Crystal, Symmetry, System, Method, Remark, Result
LiCu3 intermetallic, Pm-3m, shear strain of +3.6% between the [110] and [001] directions, DFT-HSE06, doubtful, average DOS within approximately ±0.2 eV of the Fermi level 0.305 states/eV per atom; average vF 9.085 10⁵ m/s
RbLiGeF6, P312, -, PET-MAD-S 1.6 (machine-learned potential), -, "C44 15.92 GPa; Poisson's ratio (Voigt–Reuss–Hill average) 0.292; polycrystalline P-wave velocity 3.916 km/s; speed of sound (shear waves, polycrystal) 2.122 km/s; Debye characteristic temperature from elastic data 283.5 K"
YCd2SbO6, R3, shear strain of +0.75% between the [0001] and [11-20] directions, HSE06+BSE, -, refractive index at 589 nm including excitonic effects 2.083
ScZrRuCo, F-43m, -, DFT-HSE06, "doubtful: a missing or small moment may come from starting with too little spin, or none", volume 16.1 Å3/atom
CdB2ZrS3O3, P1, -, HISS, -, frequency of the lowest Γ-point optical mode (negative values denote imaginary frequencies) 69.02 1/cm
Tl2O2ClI, Pmm2, +3.6% biaxial strain in the (001) plane, DFT (LDA), -, average DOS within approximately ±0.2 eV of the Fermi level 0.173 states/eV per atom
potassium telluride (K2Te), P4/nmm, -, DFT-HSE06, -, ΔEf -1.08 eV atom⁻¹
zinc platinum arsenide (ZnPtAs), F-43m, -, DFT-r2SCAN, -, average DOS within approximately ±0.2 eV of the Fermi level 0.370 states/eV per atom; average vF 8.060 10⁵ m/s; direction-averaged Drude plasma frequency 6.274 eV; direction-averaged resistivity scaling figure of merit (ρ0λ) 10.89 10⁻¹⁶ Ω m²
LaRu2SiAs, I4mm, under 2 GPa, DFT-HSE06, -, frequency of the lowest Γ-point optical mode (negative values denote imaginary frequencies) 125.4 1/cm
Mg3Zn3S2Se2Te2, P1, -, r²SCAN+D3(BJ), -, ⟨ε∞⟩ 5.409; directionally averaged long-wavelength refractive index 2.326
CaZr2SO8, Cmmm, -, HISS, -, bulk modulus 221 GPa
potassium gold selenide (KAuSe2), P4/mbm, "under biaxial strain of -3% in the (100) plane, other dimensions fixed", DFT-PBEsol, -, "strain energy 12.09 meV per atom; average in-plane normal stress (+ tensile, − compressive) -2.533 GPa"